Calculated properties

* Sn2Te2SSe (Cm, #8): PW91 (remark: doubtful: it includes the strain energy of another functional's geometry) mixing energy relative to Sn2S3Se and Sn2Te3Se in the Cm structure 39.71 meV/atom